Computed values

At the HSE06 on r2SCAN+rVV10 geometries level, a free-standing (001) film of 6 cation layers cut from polar orthorhombic (Pca21) Hf0.5Zr0.5O2 (polar axis c, Hf and Zr in alternate planes, 1×2 cell, with 1 × (F⁻ added on the positive face and O replaced by F on the negative face) per 53 Å² cell) (remark: not checked against measurements; the k-mesh can miss a band edge) shows a depth of the conduction band minimum below the vacuum level of the negative polar face of 3.34 eV and a theoretical bandgap (counting any surface states) of 5.14 eV.